Computed values

Formula; Space group; System; Functional; Remark; Specific surface energy [J m-2]
L12 MnZn3(111) surface; Pm-3m, cubic; 6.6 Å thin film; PET-OMat-S (machine-learned potential); not the ground state; 1.04